Simulation summary

We ran DFT-r2SCAN on hexagonal Sn2Rh4LaCa (P-6m2, hexagonal) and found that its Bader volume averaged over Ca sites is 13.4 Å3, its Bader volume averaged over La sites is 20.9 Å3, its Bader volume averaged over Rh sites is 21.6 Å3 and its Bader volume averaged over Sn sites is 21.8 Å3.
We ran r²SCAN+rVV10 on rhombohedral AlCu2Ba2 (R-3m, rhombohedral) and found that its average volume per atom is 30.5 Å3/atom.
When hexagonal silicon pyrophosphate (SiP2O7) (P6_3/m, hexagonal) is calculated with DFT-r2SCAN, the DOS effective mass md* of the conduction band is 0.53 m_0, the 300 K effective density of conduction-band states NC is 9.7e+18 cm^-3, the energy offset of the second conduction band from the first is 1.05 eV, the effective mass of a hole (m*h) is 2.8 m_0, the mh* (DOS) is 5.3 m_0 and the effective density of states in the valence band at 300 K is 3.1e+20 cm^-3.
We ran DFT-r2SCAN on BaCaCu2P2 (P-3m1) and found that its ε1 at 633 nm is 13 and its imaginary part of the dielectric constant at a wavelength of 633 nm is 8.9.
We ran DFT-r2SCAN on AgZnGa2 (P4/mmm) and found that its per-atom electron population of the occupied Ga(4p) states is 2.4 and its barycentre of the filled part of the Ga 4p band referenced to the Fermi energy is -4.16 eV.
When tetragonal Al7AgSr2 (P4mm, tetragonal) is calculated with DFT-r2SCAN, the density of states at the Fermi energy is 0.23 per eV per atom.
We ran DFT-r2SCAN on CaNb2N4 (Cmcm) and found that its average volume per atom is 11.9 Å3/atom.
When monoclinic ZnAg2SiS4 (Pc, monoclinic) is calculated with DFT-r2SCAN, the hole eff. mass (b direction) is 0.93 m_0, the effective mass of holes at 2° to the ab-plane normal is 1.1 m_0 and the hole effective mass at 2 degrees from the crystallographic a direction is 1.6 m_0.